Computed values

Ga3InMg4Ba2 (P-4m2, No. 115), Zn-for-Mg substitution (site 2 of 3), 1 out of 16
functional: r²SCAN
lattice constant a: 4.778 Å
lattice constant c: 11.67 Å
mean distance from the doped site to its 4 nearest neighbours: 2.673 Å
change in volume per atom: -1.167 %

VRuAg2 (P4/nmm), (100) surface, 8.8 Å film
functional: HSE
density of states within about 0.2 eV of the Fermi level: 0.365 states/eV per atom

IrGeP (Pmn21)
functional: HSE
calculated smallest direct gap: 1.098 eV
hole mass (harmonic mean over directions): 0.189 m_e

Pd2Cu13 (P-1), neutral Cu vacancy (site 2 of 7), 30-atom cell
functional: GGA-PBEsol
density of states within about 0.4 eV of the Fermi level: 0.324 states/eV per atom

(100) TaNa2RbSe4 surface (I-42m, No. 121), thickness t = 3.8 Å
functional: r²SCAN
surface energy: 0.26 J/m2

NbCoAl (Pnma)
functional: MACE-MPA-0 (machine-learned potential)
volume: 14.4 Å³/atom

SnInAg6 (P-6m2, No. 187), Ga-for-Sn substitution, 1 out of 6
functional: r²SCAN
lattice constant a: 5.962 Å
lattice constant c: 4.793 Å
mean distance from the doped site to its 12 nearest neighbours: 2.918 Å
change in volume per atom: -0.799 %

BaSrBi4O12 (C2/m)
functional: GGA-PBEsol
energy of mixing from SrBi2O6 and BaBi2O6 in the P-31m structure: 5.198 meV/atom